First-principles data

FeZn(001) slab (P4/nmm), slab: large; r2SCAN; O adsorption energy (r2SCAN): 0.01 eV
CdGa4Sb4Se (R3m); HSE06; calculated band gap: 0.71 eV
Al15RhW8O48 (P312); HSE06; atomic volume: 9.3 Å³/atom
CaMnSi2O6 (C2/c); HSE06; calculated band gap: 4.67 eV
HoGa(010) slab (Cmcm); RPBE; RPBE ΔE_ads(*N): -1.01 eV
HfO2 (Pca21), Nb on Hf's site; the study of a defect in HSE06 (with r2SCAN's lattice and size correction); HSE06 defect acceptor level above the VBM: 4.20 eV; HSE06 ionization energy of the deepest defect level, measured from the nearer band edge: 2.49 eV; HSE06 dopant donor ionization energy EC − ED: 2.49 eV
Pb31RuSe32 (Fmm2); r2SCAN+rVV10; shear modulus G: 27 GPa; elastic modulus: 69 GPa
PrPd3Au2 (P6/mmm); r2SCAN; atomic volume: 19.3 Å³/atom
Hg15Cd16RhO16Se16 (P1); r2SCAN; calculated band gap: 0.00 eV
MgTeO4 (P2_1/c); r2SCANh; calculated band gap: 3.23 eV
RaSi4O9 (P321); HSE06; calculated band gap: 6.26 eV
TaV2C (Cmcm); r2SCAN; calculated band gap: 0.00 eV
Ag2W2O7 (P-1); r2SCAN; ε∞ (r2SCAN): 5.01
Ag2CuGeSe4(112) slab (I-42m); r2SCAN+rVV10; surface energy: 0.57 J/m2
Zn16IrSi15O48 (P1); r2SCAN; compression modulus: 80 GPa
Cs3Sr2Br7 (I4/mmm); r2SCAN; compression modulus: 15 GPa
NdNiSb (F-43m); HSE06 (remark: 4f levels left out); calculated band gap: 0.53 eV
AgCu2AsTe4(112) slab (I-42m); r2SCAN+rVV10; ΔE_ads of hydrogen calculated with this attempt's density functional: -0.35 eV
PtAsS (P213), (100) surface; r2SCAN; surface energy: 0.36 J/m2
Ba12SrAu7(11-20) slab (R-3); r2SCAN; work function Φ: 2.31 eV
CuGa3As2Te2 (P-4m2); HSE06 with spin-orbit coupling; difference between the direct and fundamental band gaps (HSE06+SOC): 0.00 eV; SOC-induced band gap narrowing (HSE06): 0.18 eV
Mg3CdZn12S16 (I-43m); r2SCAN; net magnetization: 0.00 μ_B/atom
V5P3N (P63/mcm); r2SCAN; net magnetization: 0.00 μ_B/atom
KBi(CO3)2(11-2) slab (C2/c); r2SCAN; surface energy: 0.31 J/m2
Ba2CuScO4 (P4/mmm); the study of doping limits (r2SCAN, against HSE06's band edges); n-type Fermi-level pinning position below the conduction band edge: 0.733 eV; p-type doping limit above the VBM: 0.51 eV
Pd2AgH2(103) slab (I4/mmm); r2SCAN (remark: on (103), nearest to Pd); dissociative adsorption barrier of gas-phase H2 (r2SCAN): 0.356 eV; r2SCAN energy of H2 fragments coadsorbed on neighboring sites: 0.34 eV; energy of the H2 dissociation transition state with the r2SCAN functional: 0.36 eV
Cd2SnSiP4 (I-4); derived from a search for surface states (r2SCAN) (remark: may differ on a face or cut of like energy); surface-to-bulk band gap ratio (semilocal DFT): 69 %
ScNbN2 (P63/mmc); HSE06 with spin-orbit coupling where it matters, averaged at 300 K, over all directions; HSE06 mean hole effective mass mh*: 0.09 m0
NaPt4Si4(100) slab (I422); RPBE; RPBE ΔE_ads(*C): 2.668 eV; E_ads of CH3 (RPBE): -0.06 eV; RPBE ΔΔE_ads (C − CH3): 2.72 eV
AgSn4Se8 (R-3m); r2SCAN+rVV10; elongation of the Wulff polyhedron: 1; ECS flatness: 1.421; Wulff area fraction of the main facet family: 31 %; weighted surface energy of the Wulff shape: 0.42 J/m2; formation energy ΔEf for a 5 nm crystallite: -0.323 eV/atom; ECS sphericity: 0.91
MgHg2Cd2Te5 (I-4m2); HSE06+D3; E_form: -0.46 eV/atom
TbNb2Al4(112) slab (I4/mmm); r2SCAN; surface energy: 1.79 J/m2